PtAl$_{2}$ (platinum dialuminide) (Fm$\bar{3}$m), added Cl atom, kick-out configuration on an Pt site; DFT (PBEsol) (remark: not checked against measurements); E$_{f}$ − E$_{f}$,min for Cl sites, Pt-rich limit bounded by zero native defect formation energy: 0.00 eV; E$_{f}$ − E$_{f}$,min for Cl sites, Al-rich limit bounded by zero native defect formation energy: 1.15 eV; relative formation energy of Cl (most stable site = 0) at chemical potentials midway between the two limits: 0.55 eV